## Cu2O2ScTe2Y (No. 99)
GGA-PBEsol results
remark: without LO-TO splitting
top zone-centre optical mode: 502 cm⁻¹

## Bi4SSc6Se (No. 12)
WC results
remark: doubtful: it includes the strain energy of another functional's geometry
E_form: -1.06 eV per atom